First-principles data

detailed balance with unit sticking on r2SCAN+rVV10//rev-vdW-DF2 predicts that BH$_2$OH adsorbed on the Mo(111) surface (remark: the same calculation in rev-vdW-DF2 missed its lab check on binding energies) has a log10 of the desorption rate constant in s⁻¹ (200 °C) of -6.1, a log10 of the desorption rate constant in s⁻¹ (300 °C) of -2.0 and a log10 of the desorption rate constant in s⁻¹ (400 °C) of 0.8. detailed balance with unit sticking on rev-vdW-DF2 gives CO adsorbed on the Ru(10-15) surface (remark: this method missed its lab check on binding energies) a log10 of the desorption rate constant in s⁻¹ (200 °C) of -6.0, a log10 of the desorption rate constant in s⁻¹ (300 °C) of -2.1 and a log10 of the desorption rate constant in s⁻¹ (400 °C) of 0.7. detailed balance with unit sticking on RPBE//rev-vdW-DF2 gives atomic Br adsorbed on Mo/Si-terminated tetragonal MoSi2(110) (remark: the same calculation in rev-vdW-DF2 missed its lab check on binding energies) a log10 of the desorption rate constant in s⁻¹ (200 °C) of -15.5, a log10 of the desorption rate constant in s⁻¹ (300 °C) of -10.4 and a log10 of the desorption rate constant in s⁻¹ (400 °C) of -6.8.